First-principles data

ωB97M-V//r²SCAN+rVV10 gives the reaction Al* + F* + HCl(g) → AlCl* + HF(g) at a top Al atom (originally bonded to 5 F) on α-AlF3(11-20) (1.39 nm² supercell) (remark: not checked against measurements) a reaction energy of the ligand's uptake of 0.24 eV.
scalar-relativistic r²SCAN gives an isolated neutral V–Hf atom pair (most stable electronic state found, plus sign indicates excess positive charge on the Hf side) a dipole moment (0.7 Å apart) of -1.66 D, a dipole moment (0.8 Å apart) of -1.04 D, a dipole moment (0.9 Å apart) of -0.49 D, a dipole moment (1 Å apart) of -0.34 D, a dipole moment (1.1 Å apart) of -0.27 D and a dipole moment (1.2 Å apart) of -0.48 D.
DFT (r2SCAN) gives CaIr2Ge2 (I4/mmm) a lattice constant a of 4.160 Å and a lattice constant c of 10.359 Å.
B3LYP-D4/C-PCM gives the intermediate in the aqueous cleavage of the Si-Si bond of Si(OH)3-SiH3 (a cluster model of silicon) by acid hydrolysis with H3O⁺ (3 further explicit waters, etchant at 1 mol/L, associative path; at this point: adduct) a Si-Si distance (bond to the leaving group) of 2.345 Å.
harmonic transition-state theory on RPBE//rev-vdW-DF2 gives the reaction Ru(dmbd)(CO)3* + O* → Ru(dmbd)(CO)2* + CO2* on Ru(0001) (dmbd: 2,3-dimethylbutadiene) (remark: only an estimate, as no saddle converged) a log10 of the backward rate constant in s⁻¹ (300 °C, per site at unit coverages) of 4.2.
DFT (r2SCAN) predicts that a Ga atom (bonded to 4 O; 3.32 Å from the defect) at interstitial H (charge +1; as a hydroxyl; nearest metals Ga at 2.4 Å, In at 2.6 Å, Zn at 2.8 Å, Ga at 3.2 Å and Zn at 3.3 Å) in low-density amorphous InGaZnO4 (4.75 g/cm³) (remark: such values missed their lab check; a learned potential made the glass) has a quadrupole coupling C_Q of ⁷¹Ga of 29.7 MHz and a field-gradient asymmetry η of 0.50.
detailed balance with unit sticking on RPBE//rev-vdW-DF2 gives MoO2I* on Si-terminated Mo5Si3(110) (remark: the same calculation in rev-vdW-DF2 missed its lab check on binding energies) a log10 of the desorption rate constant in s⁻¹ (200 °C) of -9.6, a log10 of the desorption rate constant in s⁻¹ (300 °C) of -4.5 and a log10 of the desorption rate constant in s⁻¹ (400 °C) of -1.0.
DFT (r2SCAN) predicts that the silicon–vacancy complex (Si_{N}–v_{N}) in beta-trisilicon tetranitride (charge state -2, at the N site coordinated by 3 Si at 1.73–1.74 Å) (remark: such values missed their lab check; the frozen core may make Si's shifts 10 to 20% too large) has an initial-state Si 2p binding-energy shift from the perfect crystal (one atom 0.7 Å from the defect's centre) of -4.73 eV, an initial-state Si 2p binding-energy shift from the perfect crystal (one atom 1.5 Å from the defect's centre) of -2.45 eV, an initial-state Si 2p binding-energy shift from the perfect crystal (one atom 2.2 Å from the defect's centre) of -1.98 eV, an initial-state Si 2p binding-energy shift from the perfect crystal (one atom 2.3 Å from the defect's centre) of -2.26 eV, an initial-state Si 2p binding-energy shift from the perfect crystal (one atom 2.7 Å from the defect's centre) of -1.64 eV and an initial-state Si 2p binding-energy shift from the perfect crystal (one atom 3.0 Å from the defect's centre) of -1.33 eV.
r²SCAN+rVV10 gives the band of the O-H stretch of OH bonded to Ga (4 modes per cell) on hydroxylated (010) β-Ga2O3 (OH coverage: 5.8 nm⁻² terminal, 5.8 nm⁻² bridging) (1.4 nm² surface cell) a mean length of the stretching bonds of 0.962 Å.
DFT (r2SCAN) gives the bcc Mo(110) / 9 atomic planes of O-terminated monoclinic MoO2(010) / hcp Ru(0001) junction (bottom-up layer order, 23:6:27 surface meshes in the common cell, largest strain 4%, in-plane misorientation of close-packed rows 5° between layers 1 and 2 and 24° between layers 2 and 3) (remark: this method missed its lab check; an idealized interface; a layer is distorted or partly rebuilt; a lower structure may exist) a work of adhesion (between the lower Mo and the MoO2) of 2.58 J/m² and a work of adhesion (between the MoO2 and the upper Ru) of 1.48 J/m².
RPBE predicts that Mn on Rh's site in Rh (Fm-3m) has a local magnetic moment of the Mn defect atom along the cell's of 3.27 μB.
harmonic transition-state theory on rev-vdW-DF2 predicts that the reaction H2* → 2 H* on Al-terminated RuAl(100) precovered with 14.9 F per nm² (supercell area of 1.07 nm²) (remark: this method missed its lab check on clean surfaces' barriers; the surface itself rearranges) has a log10 of the forward rate constant in s⁻¹ (200 °C) of -6.4, a log10 of the forward rate constant in s⁻¹ (300 °C) of -3.7, a log10 of the forward rate constant in s⁻¹ (400 °C) of -1.7, a log10 of the backward rate constant in s⁻¹ (300 °C, per site at unit coverages) of -7.0 and a log10 of the reaction probability per collision from the gas (300 °C, if the layer doesn't block it) of -15.6.
transition-state theory on r²SCAN+rVV10 with PBEsol's prefactor predicts that a single Ru adatom on the Pd(100) surface (remark: this method missed its lab check on barriers; the slab's magnetism may be an artefact) has a rate per path of hopping in the easiest direction (25 °C) of 1.6e-07 s⁻¹, a rate per path of hopping in the easiest direction (100 °C) of 0.0012 s⁻¹, a rate per path of hopping in the easiest direction (250 °C) of 32 s⁻¹ and a rate per path of hopping in the easiest direction (400 °C) of 9000 s⁻¹.
PBE0-D3(BJ)//ωB97X-D3(BJ) gives the gas-phase dissociative electron attachment e⁻ + InCl2(dmp) → InCl2⁻ + dmp (dmp: 3-dimethylaminopropyl) (remark: not checked against measurements) a thermochemical threshold energy at 0 K of 0.18 eV.
r²SCAN+rVV10 predicts that trimethyl(pyrrolidino)silane adsorbed on hydroxylated anatase TiO2(001), with 4.7 terminal OH per nm² (molecular adsorption, coverage 0.78 nm⁻²) (remark: not checked against measurements; the real surface's reconstruction is left out; at best metastable, as a reacted form is lower in r2SCAN+rVV10) has an adsorption energy (negative if bound) of -0.98 eV.
rev-vdW-DF2 gives a stack of α-In2Se3-type In2S3 (fourfold side up), α-In2Se3-type In2S3 (fourfold side down) and α-In2Se3-type In2S3 (fourfold side down) (bottom to top) in AcBbA BcCaB CaAbC stacking (site order: bottom to top, uppercase = anion) (remark: not checked against measurements; rough, as the gap is nearly or fully closed) a mean electrostatic potential at layer 2's atoms minus layer 1's (from the bottom) of 132.4 mV and a mean electrostatic potential at layer 3's atoms minus layer 2's (from the bottom) of -1145.4 mV.